| Compound | Symmetry | Theory | Density of electronic states at εF [per eV per atom] |
|---|---|---|---|
| VNi3Se2S2 | Cmm2, no. 35 | r2SCAN | 0.34 |
| Al4Ga3AgCa2 | P-4m2, no. 115 | r2SCAN | 0.21 |
| SnPd2Te3 | P-3m1, no. 164 | r2SCAN+rVV10 | 0.57 |
| AlInBa6 | I4/mmm, no. 139 | r2SCAN | 0.70 |
| Cr3V13 | Amm2, no. 38 | r2SCAN | 1.13 |
| Ta3TiN4 | Pm-3m, no. 221 | r2SCAN | 0.42 |
| Pt5Rh3 | Cmmm, no. 65 | r2SCAN | 1.56 |
| Zr4HfSc3 | Pmn21, no. 31 | r2SCAN | 1.07 |
| Ir3Co | Pm-3m, no. 221 | r2SCAN | 0.90 |
| RhGaAl | I4mm | r2SCAN | 0.28 |
| AgRuLa2 | Fm-3m, no. 225 | r2SCAN | 0.68 |
| Pt6Pd5Hf | P2/m, no. 10 | r2SCAN | 1.16 |
| Ti8Bi9 | P4/nmm | r2SCAN | 0.54 |
| Sc11Si10 | I4/mmm, no. 139 | r2SCAN | 0.60 |
| Ga2AgLa2 | C2/m, no. 12 | r2SCAN | 0.69 |
| ZrCoP | P21/m | r2SCAN | 0.35 |